{"compound": "antiperovskite tetracobalt nitride", "system": "ε_biax = +1.6% in the (001) plane", "method": "PBEsol", "mean atomic volume [Å^3/atom]": 10}